DFT-PBEsol run on ordered Hf0.5Ti0.5Si2 (No. 22) finished: lattice parameter a = 4.890 Å, cell parameter along the b axis = 8.376 Å, length of lattice vector c = 8.683 Å
DFT-PBE run on GaB4P5 (Cm), Te substituting for P (site 3 of 5), 1 in 15 finished: lattice parameter a = 11.24 Å, cell parameter along the b axis = 3.355 Å, length of lattice vector c = 8.311 Å, average distance from the impurity site to the 4 nearest atoms = 2.282 Å, lattice volume change on a per-atom basis = 3.081 %
DFT-PBE run on Nb3S4 (No. 176), sulfur-site selenium (Se_S) (6-fold site), on 1 of 16 sublattice sites finished: lattice parameter a = 9.688 Å, length of lattice vector c = 3.402 Å, average distance from the impurity site to the 6 nearest atoms = 2.672 Å, lattice volume change on a per-atom basis = 1.373 %
DFT-r2SCAN run on Zn5S3Se2 (R3m), Ga substituting for Zn (site 4 of 5), 20% Ga finished: lattice parameter a = 3.889 Å, length of lattice vector c = 49.62 Å, average distance from the impurity site to the 4 nearest atoms = 2.562 Å, lattice volume change on a per-atom basis = 4.160 %
DFT-PBE run on ordered Cd0.5Zn0.5WO4 (No. 3), oxygen-site nitrogen (N_O) (site 2 of 4), 6.25% N doping finished: lattice parameter a = 4.936 Å, cell parameter along the b axis = 6.018 Å, length of lattice vector c = 5.057 Å, average distance from the impurity site to the 4 nearest atoms = 2.199 Å, lattice volume change on a per-atom basis = 1.343 %
DFT-PBE run on SrZrO3 (Pnma) finished: lattice parameter a = 5.882 Å, cell parameter along the b axis = 8.264 Å, length of lattice vector c = 5.830 Å, density = 5.317 g/cc, average distance from each atom to its closest neighbor = 2.199 Å, minimum distance between any two atoms = 2.114 Å; vs experimental value: a = 4.101 Å (perovskite, on the paper's own axes), density 5.45 g/cm³
r2SCAN+D3(BJ) run on ordered WS0.5Se1.5 (No. 12) finished: lattice parameter a = 26.44 Å, cell parameter along the b axis = 3.266 Å, length of lattice vector c = 5.652 Å, density = 8.853 g/cc, average distance from each atom to its closest neighbor = 2.466 Å, lattice parameter β (conventional cell) = 101.9 °
DFT-r2SCAN run on Ru2Al3 (I4/mmm), Zn substituting for Al (next to 6 Al and 8 Ru), 1 in 15 finished: lattice parameter a = 3.084 Å, length of lattice vector c = 14.22 Å, average distance from the impurity site to the 14 nearest atoms = 2.793 Å, lattice volume change on a per-atom basis = 0.109 %
DFT-PBEsol run on chalcopyrite CuGaS2 finished: lattice parameter a = 5.280 Å, length of lattice vector c = 10.48 Å; vs experimental value: a = 5.348, c = 10.483 Å (chalcopyrite)
DFT-PBEsol run on LaYAl2O6 (R32), Cd substituting for Al, 1 in 8 finished: lattice parameter a = 5.367 Å, length of lattice vector c = 13.11 Å, average distance from the impurity site to the 6 nearest atoms = 2.144 Å, lattice volume change on a per-atom basis = 4.207 %
DFT-PBE run on rock salt InP (No. 225) finished: lattice parameter a = 5.534 Å, density = 5.715 g/cc, average distance from each atom to its closest neighbor = 2.767 Å, minimum distance between any two atoms = 2.767 Å; vs experimental value: InP (cubic, F-43m): density 4.79 g/cm³
rev-vdW-DF2 run on GeBiSbS4 (No. 160), antimony-site tin (Sn_Sb), on 1 of 4 sublattice sites finished: lattice parameter a = 3.897 Å, length of lattice vector c = 37.87 Å, average distance from the impurity site to the 6 nearest atoms = 2.852 Å, lattice volume change on a per-atom basis = -0.370 %
DFT-PBEsol run on L12 Fe3Ni finished: lattice parameter a = 3.501 Å, density = 8.752 g/cc, average distance from each atom to its closest neighbor = 2.476 Å, minimum distance between any two atoms = 2.476 Å
DFT-r2SCAN run on ordered KSn0.5Ge0.5Sb (No. 156), tin-site indium (In_Sn) (site 1 of 2), on 1 of 8 sublattice sites finished: lattice parameter a = 4.294 Å, length of lattice vector c = 25.94 Å, average distance from the impurity site to the 3 nearest atoms = 2.911 Å, lattice volume change on a per-atom basis = -0.001 %
DFT-r2SCAN run on NaO (No. 157), oxygen-site fluorine (F_O) (site 1 of 2), on 1 of 18 sublattice sites finished: lattice parameter a = 6.100 Å, length of lattice vector c = 4.524 Å, mean dopant–nearest-neighbour distance = 2.274 Å, lattice volume change on a per-atom basis = 0.773 %
PBE+D3(BJ) run on PtTe2 (P-3m1), Bi substituting for Te, 1 in 18 finished: lattice parameter a = 4.055 Å, length of lattice vector c = 5.100 Å, average distance from the impurity site to the 3 nearest atoms = 2.782 Å, lattice volume change on a per-atom basis = 0.643 %